First-principles data

Calculations on Al1 Mo6 Pt1 [P$\bar{4}$m2] with vdW-DF-C09 yield a calculated band gap of 0.00 eV.